Relaxed structures from a DFT study of interstitial N near the interface of amorphous Al2O3 on amorphous InGaZnO4

They can include metastable forms and reference structures, such as a clean host or a free molecule. Learned potentials proposed many of the starting structures, and made any amorphous part.

A periodic cell (Al104Ga40In40NO316Zn40, charge +1), relaxed in HSE06:
541
Lattice="11 11 0 -11 11 0 0 0 25.6374" pbc="T T T"
O -3.424 9.468 0.219
O 7.575 9.462 0.218
O 0.264 9.909 0.228
O 0.259 20.908 0.229
Ga -2.696 3.753 0.303
Ga -2.691 14.758 0.298
In 2.588 3.954 0.496
In 2.587 14.954 0.48
O -5.305 7.2 0.638
O 5.699 7.193 0.642
Zn 6.915 11.227 0.645
Zn -4.08 11.234 0.662
Zn 3.542 11.547 0.662
Zn -7.46 11.555 0.67
In -1.593 9.075 1.04
In -1.594 20.073 1.041
Ga -5.312 5.315 1.054
O -2.014 5.326 1.075
In -0.042 6.132 1.145
In -7.424 7.522 1.059
In 3.58 7.519 1.062
O 1.393 7.711 1.119
Ga -5.312 16.31 1.072
O -2.018 16.332 1.076
In -0.044 17.134 1.141
O 1.39 18.713 1.111
O -5.159 14.231 1.175
O 5.842 14.223 1.162
O 3.837 5.4 1.295
O 3.837 16.399 1.279
O -1.914 2.683 1.61
Zn -0.003 2.889 1.619
O -7.663 9.828 1.597
O 3.344 9.812 1.582
O 3.063 13.212 1.628
O -1.912 13.686 1.603
Zn -0.002 13.889 1.609
O 0.394 0.957 1.725
O 0.396 11.959 1.718
O -7.935 13.213 1.651
Zn -9.541 9.645 1.816
Zn 1.464 9.647 1.815
O 0.925 4.478 2.189
O 0.926 15.476 2.178
O -5.175 11.301 2.339
O 5.826 11.286 2.325
O -1.339 7.536 2.513
O -2.199 10.572 2.466
O 8.81 10.566 2.476
O -1.337 18.538 2.515
Ga -5.188 13.123 2.574
Ga 5.818 13.109 2.556
O -4.619 5.571 2.842
Zn -2.556 5.806 2.922
O -4.62 16.57 2.862
Zn -2.555 16.808 2.929
O -6.716 7.708 3.064
O 4.296 7.703 3.075
Ga -0.633 11.293 3.069
Ga 10.374 11.291 3.081
Ga -8.148 13.025 3.449
Ga 2.854 13.021 3.425
Zn -2.139 2.863 3.515
O 0.41 9.725 3.481
In -6.742 9.885 3.48
In 4.277 9.88 3.46
Zn -2.139 13.865 3.507
O 0.42 20.73 3.491
O 1.065 6.71 3.723
O 1.072 17.717 3.709
O -3.835 13.079 3.829
O 7.166 13.065 3.813
Ga -0.251 7.978 3.942
O -6.393 13.681 3.895
O 4.609 13.666 3.871
Zn 4.996 15.676 3.949
Ga -0.243 18.98 3.942
Ga 1.357 4.869 3.978
Zn -5.998 15.688 3.991
Ga 1.362 15.873 3.959
In -3.635 10.916 4.11
In 7.383 10.911 4.113
O 2.919 11.352 4.128
O -8.084 11.366 4.182
O -1.675 15.555 4.247
O -1.69 4.556 4.258
Zn 2.881 7.121 4.259
In -4.992 7.332 4.262
In 6.02 7.335 4.288
Zn 2.889 18.116 4.269
O 1.639 3.011 4.363
O -4.979 9.387 4.405
O 6.027 9.393 4.415
O 1.656 14.008 4.36
O -0.879 1.454 4.485
O -0.875 12.464 4.464
O 3.219 5.187 4.598
O 3.222 16.18 4.556
O -3.11 6.912 4.977
Zn 1.614 10.185 5.015
O -3.098 17.903 4.994
O -8.029 8.832 5.128
O 2.969 8.829 5.13
Zn -9.399 10.174 5.052
O -2.258 10.086 5.472
O 8.746 10.066 5.482
Ga -5.274 13.427 5.503
Ga 5.72 13.412 5.487
O -4.813 15.23 5.547
O 6.163 15.224 5.513
Zn 0.163 2.946 5.683
O -0.384 8.125 5.736
Zn 0.147 13.967 5.665
O -0.354 19.138 5.737
O 0.867 4.914 5.913
In -2.768 5.024 5.93
O -4.452 11.875 5.927
O 6.603 11.893 5.935
O 0.881 15.916 5.885
In -2.718 16.009 5.944
O -5.942 6.849 6.107
O 5.07 6.839 6.134
In 2.808 4.096 6.427
In -1.233 11.558 6.448
In 2.809 15.034 6.362
In -2.366 8.245 6.53
In 9.778 11.524 6.464
In -2.337 19.227 6.546
O 4.161 13.32 6.581
O -6.831 13.401 6.621
Zn 0.251 6.547 6.71
O 0.816 10.752 6.702
Zn 0.32 17.564 6.699
O -10.184 10.738 6.75
In -7.116 8.313 6.927
In 3.862 8.287 6.931
O -1.253 13.615 7.016
O -1.216 2.581 7.061
Zn 2.762 11.937 7.096
Zn -8.214 11.956 7.098
O 1.542 2.556 7.204
O 1.517 13.532 7.177
Zn -5.372 5.387 7.346
O -6.834 10.41 7.298
O 4.168 10.383 7.284
O -1.568 17.319 7.322
O -1.64 6.324 7.353
Zn -5.3 16.409 7.375
O 1.71 7.701 7.598
In 6.38 10.814 7.643
O 1.748 18.713 7.619
In -4.614 10.839 7.669
O -3.557 4.398 7.754
O -3.933 8.835 7.786
O 7.067 8.817 7.775
O -3.518 15.474 7.795
Ga 0.804 9.322 7.88
O 3.999 15.486 8.005
Ga 0.822 20.313 7.956
O 4.022 4.564 8.096
O -2.546 11.444 8.118
O 8.46 11.413 8.135
In 8.098 13.539 8.485
In -2.872 13.587 8.505
O -0.87 9.076 8.644
Ga -6.559 13.712 8.571
Ga 4.429 13.704 8.554
O -4.881 12.92 8.66
O 6.097 12.867 8.653
O -0.84 20.066 8.739
In 0.235 3.015 8.791
In 0.291 14.021 8.805
Zn -2.487 5.518 8.986
O -6.768 8.334 9.017
O 4.199 8.312 9.027
Zn -2.318 16.556 8.985
O 3.351 12.147 9.107
O -7.64 12.17 9.105
O -5.058 6.098 9.232
Ga -7.087 10.223 9.198
Ga 3.893 10.209 9.17
O 5.95 6.118 9.316
O 1.968 9.766 9.322
O -8.994 9.776 9.364
O -0.011 1.138 9.627
O -1.573 3.806 9.643
Zn 2.164 7.639 9.569
In -4.675 8.132 9.61
In 6.318 8.156 9.615
O -0.008 12.112 9.574
O -1.502 14.813 9.616
Zn 2.274 18.593 9.58
O -5.271 10.4 9.784
O 5.714 10.357 9.775
In -1.607 10.917 9.938
In 9.417 10.893 9.949
O 1.617 3.9 10.047
O 1.696 14.897 10.027
Ga -1.044 7.911 10.131
Zn -9.293 11.528 10.126
Ga 4.532 5.306 10.16
O -2.697 7.064 10.205
Zn 1.692 11.506 10.153
O -2.648 18.095 10.2
Ga 4.722 16.28 10.326
Ga -0.975 18.939 10.32
O 0.418 6.888 10.384
O -6.513 14.44 10.369
O 4.537 14.423 10.365
O 0.523 17.928 10.415
Zn 6.164 12.205 10.542
Zn -4.81 12.261 10.553
O -2.862 12.499 10.561
O 8.119 12.471 10.578
O 3.096 6.42 10.708
O 3.27 17.438 10.752
Ga 2.872 3.038 11.188
Ga 2.891 14.027 11.203
O -1.266 9.377 11.292
O -1.097 20.472 11.397
In 1.147 5.303 11.596
In 1.213 16.331 11.612
In -1.862 2.877 11.675
O -8.745 12.41 11.717
O 2.201 12.417 11.73
In -1.737 13.813 11.711
Zn -3.777 16.941 11.657
O 3.322 9.343 11.836
O -7.524 9.384 11.815
O 5.265 5.863 11.91
Ga -6.688 7.51 11.942
Ga 4.155 7.492 11.921
O -5.031 8.474 11.93
O -5.505 5.91 11.989
Zn -3.452 6.292 11.967
O 5.822 8.475 11.967
O -5.693 12.233 12.233
O 5.264 12.197 12.218
O -0.042 14.731 12.274
O -2.941 15.39 12.325
O -0.021 3.365 12.353
O -2.793 4.566 12.427
Zn -5.897 10.335 12.357
Zn 4.928 10.328 12.375
O 2.879 15.281 12.514
O 2.747 4.235 12.556
O -0.791 0.792 12.835
O -0.851 12.098 12.806
Ga 0.938 1.477 12.962
N -3.078 18.343 13.026
O -1.911 18.578 13.027
Ga -1.208 8.933 13.084
Ga 0.973 12.267 13.085
Ga -0.416 20.892 13.14
O -2.686 7.743 13.219
Ga -8.546 9.104 13.324
Zn 4.307 4.886 13.41
O 0.531 8.239 13.401
Ga 2.262 9.088 13.351
Zn 4.395 15.914 13.434
O 0.72 19.365 13.432
O 3.262 7.326 13.495
O 3.432 18.393 13.52
O 0.384 5.561 13.552
O 0.638 16.648 13.648
Ga 5.956 13.009 13.675
Ga -5.055 13.056 13.708
O 7.827 13.155 13.689
Ga -4.287 8.431 13.779
Ga 6.497 8.439 13.815
O -9.599 10.736 13.819
O 1.527 10.733 13.938
O -3.217 13.179 13.854
O 5.915 14.815 13.981
O -5.132 14.87 14.011
Al -3.229 15.053 14.037
Al 0.04 3.94 14.136
Al -3.236 4.053 14.057
O -4.737 10.175 14.074
O 6.159 10.197 14.097
Al 0.087 15.032 14.063
O 1.045 13.563 14.329
O 0.992 2.479 14.425
Al 0.592 6.913 14.595
O -1.508 9.926 14.575
O 9.495 9.982 14.621
Al 0.657 18.041 14.626
In -1.691 12.052 14.798
O -1.545 14.865 14.826
O -1.59 3.711 14.887
In 9.265 12.106 14.875
O -3.515 5.566 15.049
O -3.523 16.612 14.995
O 3.077 9.186 15.118
O -7.861 9.29 15.1
O -5.221 7.613 15.247
Al -7.313 7.526 15.341
Al 3.611 7.462 15.328
O 5.66 7.58 15.266
O 4.114 5.657 15.353
O -5.689 12.444 15.374
O 5.321 12.472 15.37
O 4.158 16.704 15.352
O -0.81 7.212 15.596
Al -9.103 10.437 15.603
O -0.803 18.218 15.594
O 1.939 6.7 15.659
Al 1.945 10.421 15.687
Al -4.811 10.928 15.671
Al 6.137 10.935 15.704
O 2.005 17.805 15.707
Al -5.149 5.7 15.846
O 3.085 14.423 15.849
Al -5.173 16.649 15.806
O 3.068 3.375 15.876
Al -1.161 8.957 16.022
Al -1.181 19.947 16.007
Al 1.413 2.505 16.147
O 0.649 4.26 16.061
Al 2.451 5.023 16.1
Al -2.371 6.489 16.089
Al 1.422 13.535 16.081
O 0.679 15.279 16.098
Al 2.458 16.074 16.076
Al -2.366 17.473 16.084
O -3.173 11.293 16.23
O 7.777 11.331 16.238
O 8.165 8.239 16.314
O -8.777 11.961 16.318
O 2.249 12.001 16.309
O -2.79 8.253 16.384
O 0.446 9.659 16.394
O -0.465 12.882 16.423
Al -6.402 13.737 16.434
Al 4.6 13.773 16.425
O 0.469 20.627 16.355
O -0.476 1.861 16.53
Al -1.167 14.573 16.648
Al -1.188 3.559 16.713
O 5.506 9.728 16.808
O -5.46 9.754 16.804
O -5.241 15.076 16.773
O 5.764 15.104 16.778
Al -4.466 8.233 16.948
Al 6.499 8.197 16.936
O -2.064 5.13 17.212
O -2.915 13.789 17.239
O -2.077 16.121 17.196
O 3.907 7.635 17.299
O -7.029 7.674 17.29
O 8.076 13.795 17.28
O -4.329 17.369 17.342
O -4.311 6.394 17.369
Al -3.712 4.315 17.642
Al -3.712 15.291 17.631
O -8.27 10.149 17.735
O 2.709 10.151 17.68
Al 4.159 9.279 17.85
Al -3.096 12.137 17.78
Al 7.88 12.14 17.808
O 2.521 16.231 17.848
O 2.487 5.205 17.864
Al -6.799 9.318 17.858
O -6.71 12.903 17.94
O 4.299 12.931 17.931
O 1.54 2.571 18.073
Al 0.963 9.577 18.108
Al 2.63 12.051 18.144
O 1.539 13.581 18.059
Al 0.984 20.57 18.078
Al -8.372 12.018 18.163
Al 2.743 17.886 18.336
Al 2.712 6.857 18.369
O -0.671 3.513 18.524
O -0.677 14.508 18.488
Al -0.124 1.775 18.646
O 1.365 7.939 18.577
O -0.8 9.093 18.62
Al 1.156 15.313 18.62
O 1.372 18.937 18.562
O -0.806 20.086 18.567
Al 1.147 4.294 18.682
O -4.258 8.495 18.727
O 6.726 8.469 18.708
O -4.509 11.533 18.662
O 6.466 11.512 18.654
Al -0.106 12.795 18.66
O -10.141 11.197 18.829
O 0.876 11.211 18.838
O -1.664 11.812 18.754
O 9.311 11.801 18.77
O 0.12 5.742 18.936
O 0.113 16.742 18.891
Al -3.8 17.759 19.143
Al -1.543 5.048 19.238
Al -3.792 6.785 19.162
Al -1.539 16.038 19.211
O -3.534 4.739 19.346
O -2.057 6.827 19.34
Al -0.309 7.438 19.306
O -3.54 15.732 19.332
O -2.062 17.821 19.31
Al -0.307 18.431 19.273
Al -5.887 12.497 19.486
Al 5.107 12.497 19.478
O -6.442 9.345 19.641
O 4.537 9.327 19.629
Al -1.52 10.313 19.675
Al 9.479 10.286 19.659
Al 6.367 9.945 19.792
Al -4.618 9.968 19.808
O -7.668 11.875 19.904
O 3.339 11.871 19.88
O 3.474 17.743 19.942
O 3.457 6.719 19.964
O 5.944 6.375 20.347
O 1.884 15.25 20.331
O 0.452 1.911 20.447
O 1.887 4.23 20.365
O -5.045 6.385 20.357
O 7.986 10.147 20.496
O -3.008 10.184 20.52
O 0.456 12.922 20.452
O -5.023 13.798 20.461
O 5.982 13.793 20.454
Al -6.146 7.765 20.744
Al 4.841 7.751 20.743
Al -10.033 11.194 20.72
Al 0.971 11.204 20.728
Al -4.854 15.615 20.797
Al 6.151 15.619 20.795
O -8.947 9.752 20.852
O 2.054 9.755 20.853
Al 3.747 10.456 20.947
O -5.434 11.35 20.892
O 5.561 11.34 20.883
O -1.233 15.703 20.941
O -1.236 4.702 20.962
O 0.099 7.473 21.031
Al -7.254 10.453 20.957
Al 2.954 16.479 21.049
O 0.097 18.472 21.001
Al 2.948 5.465 21.085
O -0.563 10.392 21.102
O -0.566 21.376 21.09
O 6.193 8.773 21.448
Al 1.299 2.985 21.489
O -4.79 8.781 21.459
Al 1.309 14.012 21.468
O 4.377 15.572 21.635
O 4.377 4.566 21.656
Al 0.055 5.774 21.826
Al 1.655 8.171 21.783
Al -4.403 12.659 21.82
Al 6.595 12.654 21.815
Al 0.057 16.779 21.803
Al 1.653 19.171 21.767
O 3.61 8.248 22.003
O -7.382 8.259 21.998
Al -3.407 9.621 22.144
Al 7.585 9.61 22.128
O 1.828 17.289 22.14
O 1.823 6.28 22.167
O -2.743 13.347 22.249
O -3.82 4.852 22.309
O 8.255 13.342 22.251
O -3.817 15.854 22.305
Al -2.138 4.193 22.402
Al -2.133 15.2 22.389
O -10.007 11.47 22.533
O 0.998 11.474 22.539
O -8.311 13.449 22.515
O 2.694 13.456 22.494
O 0.443 3.975 22.64
O 0.452 14.99 22.627
O -7.14 10.93 22.762
O 3.859 10.931 22.753
Al -0.393 10.246 22.88
Al -6.857 14.354 22.925
Al 4.146 14.363 22.909
Al -0.4 21.24 22.872
O -1.94 9.077 22.994
O 9.051 9.073 22.984
O -4.006 11.109 23.011
O 6.988 11.1 22.996
O -1.214 5.932 23.102
O -5.395 13.382 23.133
O 5.605 13.385 23.123
O -1.214 16.936 23.081
O 0.765 8.863 23.279
Al -8.539 11.845 23.308
Al 2.467 11.857 23.303
O 0.758 19.855 23.27
O -5.966 6.464 23.597
O 5.036 6.459 23.599
Al -6.851 7.93 23.626
Al 4.147 7.921 23.629
Al -4.422 5.767 23.709
Al -5.65 10.849 23.73
Al 5.347 10.838 23.72
Al -4.422 16.759 23.711
Al -1.716 7.462 23.76
Al -1.718 18.46 23.753
Al -2.304 12.725 23.864
Al 8.697 12.722 23.865
O -1.689 3.537 24.2
O -3.416 7.168 24.186
O -5.633 9.142 24.238
O 5.367 9.134 24.236
O -1.011 11.534 24.181
O 9.987 11.527 24.178
O -1.684 14.544 24.193
O -3.415 18.161 24.185
Al 0.099 3.924 24.329
Al 0.103 14.929 24.316
O -6.935 14.475 24.689
O 4.065 14.477 24.674
O 2.833 8.054 24.763
O 2.833 19.063 24.759
Al 1.044 8.397 25.009
O -8.865 11.527 24.966
O 2.14 11.531 24.959
Al -5.282 13.647 25.026
Al 5.713 13.641 25.015
Al 1.041 19.397 25.003
O -4.304 4.62 25.101
O -4.306 15.614 25.103
O 1.004 5.12 25.223
O -0.728 7.661 25.224
Al -4.444 8.225 25.182
Al 6.556 8.216 25.181
O -5.805 11.814 25.228
O 5.193 11.808 25.214
O -3.497 12.963 25.178
O 7.5 12.956 25.174
O 1.002 16.127 25.213
O -0.732 18.66 25.218
O 0.568 2.562 25.333
O 0.576 13.568 25.322
Al 0.428 0.739 25.493
Al 0.433 11.742 25.487
